DFT results

antifluorite rubidium sulfide (under uniaxial strain of +2.25% in the [001] direction) was studied in PET-MAD-S 1.6 (machine-learned potential), where its elastic strain energy equals 1.546 meV per atom and its uniaxial stress (+ tensile, − compressive) equals 0.578 GPa.